Compound, Space group, System, Functional, Remark, Result
B4 ZnO, -, "O vacancy (VO), charge +1, spin 1/2, about C3v symmetry, nucleus: Zn with 4 O at 1.96 to 2.00 Å, 3.17 Å from the atom with the most spin, mean of 6 alike", HSE06, this charge is never the stable one, CQ(⁶⁷Zn) 4.36 MHz; asymmetry parameter of the electric-field-gradient (EFG) tensor 0.74; atomic spin population (Voronoi partitioning) 0.002 electrons; Np↑ − Np↓ in the atom's PAW sphere 0.001 electrons; d contribution to the site's PAW-sphere spin magnetisation 0.001 electrons
monoclinic indium gallium zinc oxide InGaZnO4, P2/m, "Sn–Zn complex (SnIn–ZnGa), Ga and Zn ordered in rows, charge +1, spin 1/2, on the In site with 6 O at a mean 2.19 Å, about Cs symmetry, nucleus: Zn with 5 O at 1.96 to 2.19 Å, 2.07 Å from the atom with the most spin, mean of 2 alike", DD-PBE0 on HSE06 geometries, -, CQ(⁶⁷Zn) 19.1 MHz; atomic spin population (Voronoi partitioning) -0.002 electrons